Computed values

formula	functional	remark	result
91°-misoriented asymmetric (9 -1 2)/(0 1 -5) grain boundary in C11b-phase WSi2	PBEsol	not checked against measurements; a lower structure may exist	grain boundary energy 2.26 J/m²
Σ21 (4-21)[11-2] symmetric tilt grain boundary in bcc Nb	r2SCAN	this method missed its lab check	grain boundary energy 1.206 J/m²; excess volume per area 0.17 Å
(-311) twin boundary in monoclinic HfO2	r2SCAN	not checked against measurements	grain boundary energy 1.173 J/m²; excess volume per area -0.08 Å
Σ83 (735)[11-2] symmetric tilt grain boundary in rock-salt TiN	r2SCAN	not checked against measurements	grain boundary energy 2.541 J/m²; excess volume per area 0.49 Å
Σ21 (4-21)[11-2] symmetric tilt grain boundary in rock-salt TaC	r2SCAN	not checked against measurements	grain boundary energy 2.603 J/m²; excess volume per area 0.45 Å
the asymmetric 54.0° grain boundary (-2 -11 8)/(-4 -1 2) (Σ63) in fcc Cu	r2SCAN	not checked against measurements	grain boundary energy 0.97 J/m²
Σ17 (530)[001] symmetric tilt grain boundary in bcc Mo	r2SCAN	this method missed its lab check	grain boundary energy 2.053 J/m²; excess volume per area 0.22 Å
Σ49 (9-14)[11-2] symmetric tilt grain boundary in fcc Al	RPBE	the same calculation in r2SCAN missed its lab check	grain boundary energy 0.532 J/m²
the (11-23) twin boundary in WC-type MoP	RPBE	not checked against measurements	grain boundary energy 1.693 J/m²
the asymmetric 61.9° grain boundary (1 -5 5)/(-7 -1 1) (Σ17) in CsCl-type RuAl	r2SCAN	not checked against measurements; a lower structure may exist	grain boundary energy 1.63 J/m²
the Σ99 (7 7 10)[1-10] symmetric tilt grain boundary in bcc W	RPBE	the same calculation in r2SCAN missed its lab check	grain boundary energy 2.269 J/m²
Σ3 (22-1)/(001)[1-10] ATGB of CsCl-type IrAl	RPBE	not checked against measurements	grain boundary energy 0.891 J/m²